Computed values

Calculations on HfZr2GeO8 (#38) (under an applied pressure of 4.5 GPa) with PBE0@PBE yield a calculated band-gap energy of 5.06 eV.

With LDA (VWN), we obtain for beta-Bi2Pd a mean density of states in a window of roughly ±0.2 eV centred on EF of 0.398 states/eV per atom and an average Fermi velocity of 8.920 10⁵ m/s.